Simulation summary

α-AlF3(01-12) at its sixfold site, reaction Al(tfac)* + 2 F* → Al vacancy + AlF2(tfac)(g) (tfac = trifluoroacetylacetonate) at a top Al atom (originally bonded to 6 F), 1.92 nm² cell | HSE06-D3(BJ)//r²SCAN+rVV10 (remark: not checked against measurements) | etch product desorption energy: 5.48 eV
fluorinated MgO(111), with 13.1 F per nm², reaction Mg(CH3)2* → Mg vacancy + Mg(CH3)2(g) at a top Mg atom (originally bonded to 3 O and 3 F), 1.22 nm² cell | HSE06-D3(BJ)//r²SCAN+rVV10 (remark: not checked against measurements) | etch product desorption energy: 5.11 eV
ScF$_{3}$(100) at its fivefold site, reaction Sc(NMe3)* + 3 F* → Sc vacancy + ScF3(NMe3)(g) at a top Sc atom (originally bonded to 5 F), periodic surface cell, 1.62 nm² in area | ωB97M-V//r²SCAN+rVV10 (remark: not checked against measurements; includes a rearrangement of the surface; the vacancy's form may be peculiar to r2SCAN+rVV10) | etch product desorption energy: 5.58 eV
fluorinated (-111) surface of monoclinic ZrO$_{2}$ with 18.0 F atoms per nm², reaction Zr(NMe2)* + 3 F* → Zr vacancy + ZrF3(NMe2)(g) at a top Zr atom (originally bonded to 6 F; already out on the surface, 6.4 Å from its lattice site), rebuilt surface structure, A$_{cell}$ = 1.33 nm² | RPBE//r²SCAN+rVV10 (remark: not checked against measurements; includes a rearrangement of the surface; the surface has many rebuilt forms, and lower ones may exist; the surface is metastable, as it has a lower form) | etch product desorption energy: 0.38 eV
CuCl$_{2}$(001) surface, reaction Cu(CNCH3)2* + 2 Cl* → Cu vacancy + CuCl2(CNCH3)2(g) at a top Cu atom (originally bonded to 4 Cl), periodic surface cell, 1.67 nm² in area | rev-vdW-DF2//r²SCAN+rVV10 (remark: not checked against measurements; a lower magnetic state may exist; a state may be metastable; another spin state is close in energy; its electronic state is in doubt) | etch product desorption energy: 2.36 eV